{"compound": "monoclinic GaInO₄Zn", "space_group": "P2/m", "system": "V_Ga center, Ga and Zn ordered in rows, charge 0, spin 1/2, about C1 symmetry, nucleus: O with 1 O at 1.32 Å and 1 In at 2.34 Å, part of the defect and with the most spin", "method": "r2SCAN on HSE06 geometries", "remark": "the state is in doubt; in a test radical the isotropic part was over 25% off the all-electron value", "¹⁷O hyperfine coupling (Axx + Ayy + Azz)/3 [MHz]": -76.3, "uniaxial hyperfine constant b of the oxygen-17 nucleus (A∥ = a + 2b) [MHz]": -85.4}
{"compound": "amorphous HfO2 with 6.7 OH per nm²", "system": "reaction Hf(NMe2)4 → HfC8H24N4(H)* (in which the surface's O-H bond parts, with what it took from the surface in brackets; Hf(NMe2)4 = tetrakis(dimethylamido)hafnium) at a full inhibitor layer of hexanethiol (bound by HexSH + OH* → C6H13S* + H2O; 4.2 per nm²), 1.19 nm² cell", "method": "ωB97M-V//r2SCAN+rVV10", "remark": "not checked against measurements; one patch of a glass that a learned potential made", "ETS − E(separated reactants) [eV]": 0.71, "Ea from the adsorbed state [eV]": 1.59, "shift of the transition-state energy by the inhibitor, inhibited less uninhibited surface, each at its best site [eV]": 3.36}
{"compound": "bare ruthenium (0001) substrate", "system": "band of the rock of CH3 bonded to N (mixed with the antisymmetric N-C stretch of CH3 bonded to N; the 2nd highest in wavenumber of 4 such; 13 modes per cell) at the reacting site after the step Hf(NMe2)4 → Hf(NMe2)3* + NMe2*, cell area 1.0 nm²", "method": "r2SCAN+rVV10", "remark": "such values missed their lab check in r2SCAN+rVV10; the product may have lower forms", "intensity-weighted centroid of the harmonic frequencies [cm^-1]": 1089, "harmonic vibrational frequency upon H-to-D isotopic substitution [cm^-1]": 851}
{"compound": "amorphous oxide of In and Zn in the atomic ratio 2:1", "system": "O atom (bonded to 3 In; 1.87 Å from the defect) at interstitial H (charge -1; as a hydroxyl; nearest metals Zn at 2.5 Å, Zn at 2.6 Å, In at 2.6 Å, In at 2.6 Å and In at 2.8 Å)", "method": "r2SCAN meta-GGA", "remark": "not checked against measurements; a learned potential made the glass; it may ionize in a larger cell; metals trap two of the electrons, and in HSE06 such forms are almost never as stable as charge +1; includes a lasting rearrangement of the glass; without the cell's charged background, about 0.2 eV higher per unit of positive charge; with the core hole its sign may differ", "O 1s XPS binding energy shift (initial-state approximation) referenced to the mean of all O sites in the defect-free film [eV]": -0.12, "O 1s binding energy shift in the initial-state approximation, relative to the same atom without the defect [eV]": 0.02}
{"compound": "solid Ru(C5H5)(CO)2Cl", "system": "molecular crystal, space group P21/c, 4 formula units per primitive cell", "method": "rev-vdW-DF2", "remark": "this method missed its lab check on differences between like compounds", "zero-point energy change on sublimation [kJ mol⁻¹]": -3.2}
{"compound": "aqueous-phase Si–Si bond scission in the SiH₂(SiH₃)-SiH₃ cluster model of Si through acid hydrolysis by H₃O⁺", "system": "with 3 extra water molecules treated explicitly, 1 mol L⁻¹ etchant, direct pathway involving no adduct", "method": "DLPNO-CCSD(T)/CBS//B3LYP-D4 plus ωB97M-V/SMD solvation", "remark": "this method missed its lab check; probably too high, as the hydronium must stay beside the bond", "ΔG‡(25 °C, largest rise from reactants or any earlier minimum) [kJ mol⁻¹]": 193.4, "common logarithm of the transition-state theory (TST) rate per bond per second in 1 molar etchant at 25 °C": -21.1}
{"compound": "I atom transfer from adsorbed SiClI₃ to the Si-terminated NiSi₂(111) surface, leaving SiClI₂*", "method": "optB88-vdW//rev-vdW-DF2", "remark": "not checked against measurements", "reaction energy relative to isolated adsorbed species, without coadsorbate interactions [eV]": -1.27}
{"compound": "Si(100)-2×1 surface saturated with H–Si–Si–OH dimers, all oriented the same way within a row", "system": "surface Si atom (bonded to H and 2 Si, and to S of the adsorbate; 1.4 Å below the adsorbate-free surface's top heavy atom) beside adsorbed atomic S, at a coverage of 0.85/nm²", "method": "r2SCAN on r2SCAN+rVV10 geometries", "remark": "a bond of the surface opens", "ground-state q_Bader(Si) [e]": 1.28, "q_Bader(Si) with the core hole (hole charge included) [e]": -0.06}